Calculated properties

Task: estimate the DFT-r2SCAN result for monoclinic Gd$_2$Si$_2$O$_7$ in P2$_1$/c.
Answer: average net Bader charge per Gd atom 2.24 e, average net Bader charge per Si atom 3.33 e and average net Bader charge per O atom -1.59 e

Task: estimate the DFT-r2SCAN result for rhombohedral Pa$_3$ThO$_8$ in R$\bar{3}$m.
Answer: average net Bader charge per Th atom 2.74 e, average net Bader charge per Pa atom 2.70 e and average net Bader charge per O atom -1.36 e

Q: What does DFT-r2SCAN give for tetragonal AlNiNb in I4mm?
A: The average net Bader charge per Nb atom is 0.42 e, the average net Bader charge per Ni atom is -1.49 e and the average net Bader charge per Al atom is 1.08 e.

Q: What does r²SCAN+U give for monoclinic CdV$_2$O$_{10}$P$_2$ in P2$_1$/c?
A: The average net Bader charge per Cd atom is 1.45 e, the average net Bader charge per V atom is 2.21 e, the average net Bader charge per P atom is 3.89 e and the average net Bader charge per O atom is -1.36 e.